DFT results

| formula | space group | system | functional | remark | result |
|---|---|---|---|---|---|
| monoclinic HfZrO4 (HZO) | Pc | W–vacancy defect pair (W_Hf–Vac_Zr), ordered alloy, lowest-energy configuration for each charge state | r2SCAN | the supercell may bias an open shell's anisotropy; not checked against measurements | lowest eigenvalue of the elastic dipole tensor in charge state -4, with the Fermi level at the VBM (positive for lattice expansion) 0.1 eV; P_2 (principal elastic dipole components ordered P_1 ≤ P_2 ≤ P_3, positive = expansive), q = -4, E_F = E_VBM 14.6 eV; maximum eigenvalue of the elastic dipole tensor P_ij for q = -4 and E_F = E_VBM (positive = expansive) 17.4 eV |
| MnP-type nickel monosilicide | Pnma | Hf-on-Ni substitution | r2SCAN | not checked against measurements | lowest eigenvalue of the elastic dipole tensor (positive for lattice expansion) 16.0 eV; median of the three elastic dipole tensor eigenvalues (positive when the crystal tends to expand) 16.9 eV; largest principal value of the elastic dipole tensor (positive for lattice expansion) 18.6 eV |
| B20 CoSi | P213 | S on Si's site | r2SCAN | not checked against measurements | lowest eigenvalue of the elastic dipole tensor (positive for lattice expansion) -0.6 eV; median of the three elastic dipole tensor eigenvalues (positive when the crystal tends to expand) 2.4 eV; largest principal value of the elastic dipole tensor (positive for lattice expansion) 2.4 eV |
| α-titanium | - | Cu–vacancy defect pair (Cu_Ti–Vac_Ti), in the energetically most favorable arrangement on its migration route | PBEsol | a rival form or path lies close; this method missed its lab check | lowest eigenvalue of the elastic dipole tensor (positive for lattice expansion) -11.6 eV; median of the three elastic dipole tensor eigenvalues (positive when the crystal tends to expand) -10.1 eV; largest principal value of the elastic dipole tensor (positive for lattice expansion) -7.1 eV |